- Ti2RuZn in P4/mmm, Ga substituting for Zn, 1 in 8: DFT-LDA DOS near EF (about ±0.4 eV) 0.610 states/eV per atom
- IrSn in P-3m1, Ru substituting for Ir, 1 in 18: DFT (PBEsol) DOS near EF (about ±0.4 eV) 0.469 states/eV per atom
- tetragonal Cu5AlP in #123: r2SCAN+SOC DOS near EF (about ±0.4 eV) 0.292 states/eV per atom
- orthorhombic TaNb2Ge6 in #21, Bi incorporated on the Ge sublattice (Bi_Ge) (next to 5 Ge, 2 Nb and 3 Ta), 16.7% Bi substitution: hybrid DFT (HSE06) DOS near EF (about ±0.4 eV) 0.284 states/eV per atom
- tetragonal Rh2WO6 in #136: DFT (PBEsol) DOS near EF (about ±0.4 eV) 0.297 states/eV per atom
- trigonal Zr3Co2PdAl3 in #157: MN15-L DOS near EF (about ±0.4 eV) 0.550 states/eV per atom
- rhombohedral Mg4Ta3TiN8 in #166, C incorporated on the N sublattice (C_N) (next to 3 Mg, 2 Ta and 1 Ti), substitution level 1/16: hybrid DFT (HSE06) DOS near EF (about ±0.4 eV) 0.201 states/eV per atom
- monoclinic BaAgAlSn2 in #5: DFT (r2SCAN) DOS near EF (about ±0.4 eV) 0.305 states/eV per atom
- tetragonal VPtAl2 in #123: SOGGA (remark: doubtful: the average over energy may be far from the value at the Fermi level itself, and can even change the other way) DOS near EF (about ±0.4 eV) 0.749 states/eV per atom
- rhombohedral MgSc2Au4Al in #166, neutral Mg-site vacancy (V_Mg), 32-atom simulation cell: DFT (PBEsol) DOS near EF (about ±0.4 eV) 0.457 states/eV per atom
- tetragonal PdNiGa in #129, Ag incorporated on the Pd sublattice (Ag_Pd), substitution level 1/8: DFT (PBEsol) DOS near EF (about ±0.4 eV) 0.628 states/eV per atom
- monoclinic Co3Cu2 in #8, Au incorporated on the Cu sublattice (Au_Cu) (next to 10 Co and 2 Cu), substitution level 1/12: DFT (r2SCAN) DOS near EF (about ±0.4 eV) 0.749 states/eV per atom, near-EF spin polarization -64.27 %, total spin magnetic moment of the cell 33.6 Bohr magnetons, largest single-site spin moment (m_max) 1.975 Bohr magnetons
- tetragonal Ti2FeIr2PdAl2 in #115, neutral Ti-on-Ir antisite defect (Ti_Ir) (14-fold site), 32-atom simulation cell: r2SCAN+rVV10 (remark: doubtful) DOS near EF (about ±0.4 eV) 0.423 states/eV per atom, near-EF spin polarization 9.65 %, total spin magnetic moment of the cell 3.768 Bohr magnetons, largest single-site spin moment (m_max) 1.974 Bohr magnetons
- monoclinic MnNi4Si4Ge2 in #5: DFT (PBEsol) DOS near EF (about ±0.4 eV) 0.417 states/eV per atom, near-EF spin polarization -17.10 %, largest single-site spin moment (m_max) 3.576 Bohr magnetons, E_mix (ref. MnNi4Ge6 and MnNi4Si6, both I-42m) 6.915 meV per atom
- rhombohedral TaS2 in #166, Mn incorporated on the Ta sublattice (Mn_Ta), substitution level 1/8: rVV10 DOS near EF (about ±0.4 eV) 0.489 states/eV per atom, near-EF spin polarization -10.63 %, largest single-site spin moment (m_max) 2.011 Bohr magnetons
- TaZnAl2 in P4/mmm, neutral Ta-on-Zn antisite, 32-atom cell: hybrid DFT (HSE06) DOS near EF (about ±0.4 eV) 0.310 states/eV per atom
- tetragonal SrCuAlN in #129: r2SCAN+D3(BJ)-ATM+SOC DOS near EF (about ±0.4 eV) 0.255 states/eV per atom
- monoclinic La4BiAsSe2 in #10, neutral Se-site vacancy (V_Se) (site 1 of 2), 32-atom simulation cell: HSE03 DOS near EF (about ±0.4 eV) 0.430 states/eV per atom
- hexagonal Sc3Pd2In3 in #189, Al incorporated on the In sublattice (Al_In), substitution level 1/9: DFT (r2SCAN) DOS near EF (about ±0.4 eV) 0.545 states/eV per atom
- tetragonal Au3Ag12In in #123: BEEF-vdW DOS near EF (about ±0.4 eV) 0.276 states/eV per atom
- B1 TiC, As incorporated on the Ti sublattice (As_Ti), substitution level 1/16: DFT (PBEsol) DOS near EF (about ±0.4 eV) 0.219 states/eV per atom
- cubic Ti4Co7Ge6 in #229, Zn incorporated on the Co sublattice (Zn_Co) (4-fold site), substitution level 1/14: N12 DOS near EF (about ±0.4 eV) 0.791 states/eV per atom
- PtCu3 in Pm-3m, Sb substituting for Cu, 1 in 24: DFT-LDA DOS near EF (about ±0.4 eV) 0.324 states/eV per atom
- hexagonal PdAuO2 in #194: HISS DOS near EF (about ±0.4 eV) 0.478 states/eV per atom
- Pd11In5 in P2/m, neutral Pd vacancy (site 2 of 7), 32-atom cell: DFT (PBEsol) DOS near EF (about ±0.4 eV) 0.424 states/eV per atom
- MoPtNi2 in Pnma, Au substituting for Pt, 1 in 8: DFT (r2SCAN) DOS near EF (about ±0.4 eV) 0.741 states/eV per atom
- hexagonal Sr6Cu5AgZn6 in #174: DFT (PBEsol) DOS near EF (about ±0.4 eV) 0.591 states/eV per atom, max. Γ phonon freq. (computed cell) 167.9 1/cm
- hexagonal ordered Ta0.75Nb0.25Co3 in #187, neutral Ta-site vacancy (V_Ta) (site 2 of 2), 48-atom simulation cell: MS-PBEl DOS near EF (about ±0.4 eV) 0.750 states/eV per atom, near-EF spin polarization -40.15 %, total spin magnetic moment of the cell 27.29 Bohr magnetons, largest single-site spin moment (m_max) 1.245 Bohr magnetons
- trigonal NiAgCu2In2 in #156: DFT (r2SCAN) DOS near EF (about ±0.4 eV) 0.338 states/eV per atom
- BaPd2Al3 in Cmcm: DFT (PBEsol) DOS near EF (about ±0.4 eV) 0.445 states/eV per atom
- orthorhombic HfW2TiO8 in #44, N incorporated on the O sublattice (N_O) (site 1 of 4), 3.12% N substitution: vdW-DF3-opt2 (remark: doubtful: the average over energy may be far from the value at the Fermi level itself, and can even change the other way) DOS near EF (about ±0.4 eV) 0.409 states/eV per atom
- Ta2Mo5 in R-3m, neutral Mo vacancy (next to 2 Mo and 6 Ta), 28-atom cell: hybrid DFT (HSE06) DOS near EF (about ±0.4 eV) 0.469 states/eV per atom